ωB97M-V//ωB97X-D3(BJ) predicts that gaseous WI6 (name: tungsten hexaiodide) (remark: not checked against measurements; unsure, as CCSD(T) disagrees; the neutral has a lower form) has an adiabatic electron affinity E<sub>ea</sub> of 4.68 eV.

r2SCAN+rVV10 on r2SCAN geometries predicts that an added nickel atom in amorphous SiO<sub>2</sub> with OH/Si = 1/6 (charge q = +1, average of all cells) (remark: not checked against measurements; the glass is a bond-switching model) has a migration energy barrier to a distance of 10 Å, referenced to the lowest site of 1.00 eV.

rev-vdW-DF2 gives an Ag monomer on bare RuO<sub>2</sub>(110) (remark: the same calculation in r2SCAN+rVV10 missed its lab check on barriers; a lower route may have been missed) a lowest hopping diffusion barrier of 0.232 eV.

PBEsol on rescaled r2SCAN geometries predicts that cleavage through a sheet of Ag on Cu sites in the (111) plane of Cu (space group Fm-3m) (6.03 Ag per nm² or 1 per 3 primitive cells of the plane, neutral cell, cut between atomic planes 2.06 Å apart) (remark: not checked against measurements) has a relaxed cleavage energy (sum over both faces) of 2.80 J/m².

r2SCAN molecular dynamics predicts that the recoil ejection of Hf(NH2) from the surface of aminated m-HfO<sub>2</sub>(001) holding bridging NH<sub>2</sub> and bridging OH at 3.8 and 3.8 per nm² respectively (single trajectory, E<sub>recoil</sub> = 14.65 eV, Hf(NH<sub>2</sub>) with its bridging ligands kicked collectively along the outward normal, 5 Hf–O + 1 N–Hf bonds to the surface, Hf depth 2.15 Å below the top atom, cell area 1.06 nm², 0 K) (remark: may be off, as the trajectory didn't conserve energy well) has an ejection angle from the surface normal as the HfO(NH<sub>2</sub>)(OH) clears the surface of 21 deg, an in-plane centre-of-mass kinetic energy of the HfO(NH<sub>2</sub>)(OH) group as it comes free of 0.12 eV, an E<sub>kin</sub> (rot. + vib.) of the outgoing HfO(NH<sub>2</sub>)(OH) as it escapes the surface of 0.94 eV, a slab kinetic energy as HfO(NH<sub>2</sub>)(OH) clears the surface of 2.90 eV and a Δr<sub>max</sub> of the slab atoms as the ejected HfO(NH<sub>2</sub>)(OH) comes clear of 1.35 Å.

r2SCAN predicts that an O atom (bonded to 2 In and 3 Zn; to 2 In and 2 Zn without the defect; 2.53 Å from the defect) at interstitial H (charge -1; as H on metal; nearest metals Zn at 1.6 Å, Zn at 1.9 Å, In at 2.2 Å, Zn at 3.0 Å and In at 3.4 Å) in amorphous indium zinc oxide with an atomic In:Zn ratio of 1:2 (remark: such values missed their lab check; a learned potential made the glass; usually not the lowest form at this charge) has a NQCC C_Q for ¹⁷O of 1.71 MHz and an EFG asymmetry parameter η of 0.77.

r2SCAN on HSE06 geometries gives Hg on Ge's site in rutile GeO2 (space group P42/mnm) (charge 0, spin 1, about D2h symmetry, nucleus: Ge with 6 O at 1.87 to 1.89 Å, 3.47 Å from the atom with the most spin, mean of 4 alike) a C<sub>Q</sub>(⁷³Ge) of 12.8 MHz and an integrated spin magnetization in the atom's Voronoi volume of -0.001 electrons.

r2SCAN+rVV10 gives the band of the N-H stretch of weakly hydrogen-bonded NH bonded to Hf and Si (one mode per cell) at the reacting site after the step N-Hf(NH2)(NEtMe)2* + NH3 → N-Hf(NH2)2(NEtMe)* + HNEtMe (earlier: Hf(NEtMe)4 binds at N-H and loses NEtMe as HNEtMe, then NH3 replaces the grafted group's NEtMe with NH2, releasing HNEtMe) on β-Si3N4(0001) with 6.0 NH2 and 6.0 NH per nm² (1.5 nm² cell) (remark: such values missed their lab check in r2SCAN+rVV10; the product may have lower forms; rough for a hydrogen-bonded group) a band position with Morse anharmonic correction of 3363 cm⁻¹.

HSE06 ΔSCF on r2SCAN+rVV10 geometries gives a surface O atom (bonded to H and 2 Ga; level with the adsorbate-free surface's top heavy atom) beside the adsorbed product of the step NH3 → NH2* + H* (NH3 dissociates at a bond to H) on bare (010)-oriented β-Ga<sub>2</sub>O<sub>3</sub> surface (adsorbate coverage of 0.73 per nm²) (remark: its lab check passed, but had no case like this; the surface is metastable, as it has a lower form; the product may have lower forms) an O 1s BE (vs. E<sub>vac</sub> of the adsorbate-free surface, one-point calibration to experiment) of 538.59 eV and an O 1s binding energy shift relative to the substrate peak of 2.30 eV.

r2SCAN gives the polar Pca2₁ phase of ZrO<sub>2</sub> with 6.25 cat.% Ge and 6.25 cat.% Sn (zero external stress, random alloy modelled by one Zr<sub>28</sub>Ge<sub>2</sub>Sn<sub>2</sub>O<sub>64</sub> SQS) (remark: not checked against measurements; the polar phase is strongly distorted) an average ion-clamped dielectric constant ε<sub>∞</sub> of 4.90.

r2SCAN gives an In atom (neighbours O at 2.13, 2.13, 2.18, 2.21 and 2.23 Å; H at 1.86 Å; nearest metal Ga at 3.13 Å; 1.86 Å from the defect) at an O vacancy with one H 4.1 Å away (charge -1; as H on metal; the missing O was bonded to 3 In and 1 Ga; the metals nearest to the vacant site are In at 1.6 Å, In at 1.7 Å, In at 2.5 Å, In at 3.3 Å and In at 3.4 Å) in amorphous In-Ga-Zn oxide (In:Ga:Zn = 4:1:1) (remark: such values missed their lab check, which had only other elements; a learned potential made the glass; it may ionize in a larger cell; metals trap two of the electrons, and in HSE06 such forms are almost never as stable as charge +1; the sign means little, as η is near 1) a C_Q(¹¹⁵In) of -113 MHz and an EFG asymmetry parameter η of 0.94.

LC-ωPBE-D3(BJ)/SMD//B3LYP-D4 predicts that Ge-O bond breaking by HF(aq) in GeO<sub>2</sub> modeled as a Ge(OH)<sub>3</sub>-OGe(OH)<sub>3</sub> cluster (1 M etchant, 2 more waters treated explicitly, associative channel) (remark: this method missed its lab check) has a Gibbs energy change ΔG for forming the prereaction complex from the separated reactants at 25 °C of 17.5 kJ/mol, an activation free energy ΔG‡ from the isolated reactants to TS1 at 25 °C (H transfer with formation of the Ge-F bond) of 46.5 kJ/mol, a free energy of intermediate 1 (adduct) at 25 °C with respect to the separated reactants of 30.6 kJ/mol, a Gibbs free energy of the second intermediate (adduct) relative to the separated reactants at 25 °C of 20.5 kJ/mol and a Gibbs free energy of the product complex relative to the separated reactants at 25 °C of 19.1 kJ/mol.

optB86b-vdW predicts that a bilayer of GaSe-type Ga2SSe (S-Ga-Ga-Se from the bottom) on H-MoTe2 sliding from AbA BccB to AbA CaaC stacking (sites lettered from the bottom, anions in capitals, strained to a common lattice) (remark: not checked against measurements; sensitive to the choice of valence shells) has an interlayer binding energy (in AbA BccB stacking) of 21.48 meV/Å², a sliding barrier (out of AbA BccB stacking) of 22.58 meV per unit cell, a sliding barrier per area (out of AbA BccB stacking) of 2.016 meV/Å², a sliding barrier (out of AbA CaaC stacking) of 10.04 meV per unit cell and a peak interlayer shear stress (out of AbA BccB stacking) of 445 MPa.

HSE06 on r2SCAN geometries predicts that an O atom (bonded to 1 In and 3 Ga; 2.51 Å from the defect) at an O vacancy with one H 2.7 Å away (charge -1; as H on metal; the missing O was bonded to 1 In, 1 Ga and 1 Zn; the metals nearest to the vacant site are In at 1.3 Å, Ga at 1.6 Å, Zn at 2.7 Å, In at 3.1 Å and Ga at 3.4 Å) in amorphous InGaZnO4 (cooled at 270 K/ps) (remark: such values missed their lab check; a learned potential made the glass; metals trap two of the electrons, and in HSE06 such forms are almost never as stable as charge +1) has a NQCC C_Q for ¹⁷O of -2.52 MHz.

r2SCAN gives vanadium at the aluminum position in cubic ScAl (space group Pm-3m, no. 221) (remark: not checked against measurements) a solution energy of V relative to bulk V and bulk Al of 0.33 eV.

HSE06 (partly with r2SCAN force constants) + T-matrix predicts that lanthanum at the zinc position in ZnO (charge state +1) (remark: not checked against measurements; the defect's scattering is probably a little low; a charged defect's resonance can depend on the cell's size) has a f<sub>res</sub>,min from the phonon scattering phase shifts, sharp or broad resonance of 1.7 THz.